Task: estimate the r²SCAN+rVV10 on r²SCAN geometries result for the recoil ejection of S from the surface of bare zinc-blende ZnS(110) (kick along the outward normal to the S atom, which has 4 S-Zn bonds to the surface and lies 2.05 Å below the highest atom, 1.22 nm² cell at 0 K) (remark: not checked against measurements).
Answer: neutral S removal energy at frozen geometry 7.53 eV

Task: estimate the LDA + Kubo-Greenwood on PBEsol geometries result for S randomly substituted for Si in titanium disilicide [Fddd, orthorhombic] (mean over directions with stationary atoms, defect-to-lattice-site ratio 2.9:100, or 4% of the silicon positions) (remark: the extrapolation to zero broadening is over 20% unsure).
Answer: electrical resistivity in the T → 0 limit 15.6 μΩ·cm and residual electrical resistivity normalized by defect concentration 5.5 μΩ cm per % of sites

Q: What does CCSD(T)//ωB97X-D3(BJ) give for the gas-phase dissociative ionization e⁻ + AlMe2(OPh) → AlMe(OPh)⁺ (rearranged) + CH3 + 2 e⁻ (remark: not checked against measurements)?
A: The thermochemical onset at 0 K is 9.94 eV.

Task: estimate the HSE result for N_O defect near the interface between amorphous Al<sub>2</sub>O<sub>3</sub> and the amorphous InGaZnO<sub>4</sub> beneath it (0.6 Å into the amorphous InGaZnO4 from interface 2, at a site bonded to 1 Al + 1 Ga + 1 In, Fermi level at the VBM of amorphous InGaZnO4, against N2 molecules and O2 molecules) (remark: one site in one model; not converged with the cell's size; not checked against measurements).
Answer: E<sub>form</sub>(q = +1) 2.65 eV